DFT results

Task: estimate the DFT (r2SCAN) result for In5AlN4As2 (P3m1).
Answer: crystallographic density Dx 6.094 g/cm^3, mean nearest-neighbour distance 2.186 Å, unit-cell parameter a 3.681 Å, lattice constant c 18.73 Å and mean distance d_avg of the 4 nearest atoms from the As site 2.557 Å